the reaction 2 MoOF4(g) + 3 H2(g) → Mo(s) + MoO2F2(g) + 6 HF(g) by ωB97M(2) with measured sublimation enthalpies (remark: the same calculation in ωB97M-V missed its lab check) => reaction enthalpy ΔH at T = 298 K 0.64 eV